Simulation summary

With r²SCAN, we obtain for the Zr-Ni-Zn compound Zr2NiZn (space group P4/mmm) an atomic volume of 17.4 Å^3/atom.
Calculations on SrLa2GeN4 (space group Cmcm) with r²SCAN yield an average partial charge on strontium by Bader partitioning of 1.52 e, an average partial charge on lanthanum by Bader partitioning of 1.86 e, an average partial charge on germanium by Bader partitioning of 1.67 e and an average partial charge on nitrogen by Bader partitioning of -1.73 e.
With r²SCAN, we obtain for Y2NiAl7 (space group I41md) a density of states at the Fermi energy of 0.23 per eV per atom.
Calculations on the zirconium nickel nitride Zr4NiN2 (space group Cmcm) with r²SCAN yield a ρλ along the worst axis of 28.0 ×10⁻¹⁶ Ω m².
With r²SCAN, we obtain for Ta2V4C3As3 (space group C2/c) a mean Ta Bader volume of 12.0 Å3, a mean V Bader volume of 8.9 Å3, a mean C Bader volume of 11.6 Å3 and a mean As Bader volume of 19.2 Å3.
With r2SCAN+U, we obtain for U5O12Cl (space group Pmma) a Vzz(Cl) of 5.43 ×10²¹ V/m², a quadrupole asymmetry parameter for chlorine of 0.85, a Cl NQCC (absolute value) of 10.7 MHz and a highest Cl NQR frequency of 5.97 MHz.
With r2SCAN+rVV10, we obtain for C2H9NO6P2 (space group P-1) a hole effective mass at 13° from the normal to the bc plane of 1.7 mₑ, a hole effective mass at 22° from the b axis of 5.0 mₑ and an effective mass of holes at 19° to the ab-plane normal of 11 mₑ.
Calculations on KOsONCl5 (space group P21/m) with HSE06 yield a calculated minimum direct energy gap of 2.03 eV.